DFT results

Compound & System & Functional & Remark & E$_{th}$ (thermochemical, 0 K) [eV] \\
\hline
gas-phase dissociative electron attachment e⁻ + Ru(chd)(CO)3 → Ru(CO)3⁻ + chd & chd: 1,3-cyclohexadiene & B2GP-PLYP-D3(BJ)//ωB97X-D3(BJ) & not checked against measurements & 1.01 \\
gas-phase dissociative electron attachment e⁻ + AlCl(NMe2)2 → Al(NMe2)2⁻ + Cl & - & B2GP-PLYP-D3(BJ)//ωB97X-D3(BJ) & not checked against measurements & 4.14 \\
the gas-phase dissociative electron attachment e⁻ + AlMe2(SMe) → AlMe(SMe) + CH3⁻ & - & CCSD(T)//ωB97X-D3(BJ) & not checked against measurements & 3.45 \\
gas-phase dissociative electron attachment e⁻ + AsH2Ph → AsHPh + H⁻ & - & CCSD(T)//ωB97X-D3(BJ) & not checked against measurements & 2.24 \\
the gas-phase dissociative electron attachment e⁻ + SbFBr2 → SbFBr + Br⁻ & - & PBE0-D3(BJ)//ωB97X-D3(BJ) & not checked against measurements & -0.35 \\
ion-pair production in the gas phase (e + Co(PF$_{3}$)$_{3}$ → Co(PF$_{3}$)$_{2}$⁺ + PF$_{3}$⁻ + e) & - & B2GP-PLYP-D3(BJ)//ωB97X-D3(BJ) & not checked against measurements; spin-contaminated & 9.04 \\
dissociative electron capture by gaseous Mo(C$_{6}$H$_{6}$)(CO) to form the Mo(C$_{6}$H$_{6}$)⁻ anion and neutral CO & - & ωB97M-V//ωB97X-D3(BJ) & not checked against measurements & 1.45 \\
gas-phase dissociative electron attachment e⁻ + AlMe2(NHMe) → AlMe(NHMe) + CH3⁻ & - & CCSD(T)//ωB97X-D3(BJ) & not checked against measurements & 3.51 \\
appearance of F⁺ from gaseous NbFCl under electron impact (co-products: NbCl + 2 e⁻) & - & CCSD(T)//ωB97X-D3(BJ) & not checked against measurements & 23.90 \\
the gas-phase dissociative electron attachment e⁻ + GaMe2(SiCl3) → GaMe2⁻ + SiCl3 & - & ωB97M-V//ωB97X-D3(BJ) & not checked against measurements & 2.16 \\
gas-phase ion-pair formation e⁻ + SnMe2(NH2)2 → SnMe(NH2)2⁺ + CH3⁻ + e⁻ & - & CCSD(T)//ωB97X-D3(BJ) & not checked against measurements & 9.13 \\
the gas-phase ion-pair formation e⁻ + ZrCl3(OSiH3) → ZrCl3⁻ + SiH3O⁺ (rearranged) + e⁻ & - & B2GP-PLYP-D3(BJ)//ωB97X-D3(BJ) & not checked against measurements; a ground state's spin is unsure; spin-contaminated & 10.66 \\